Simulation summary

BaPtAl3 in I4mm, on the lattice of BaPtSi3
functional: HSE06 hybrid DFT
remark: without LO-TO splitting
top optical phonon: 357 cm-1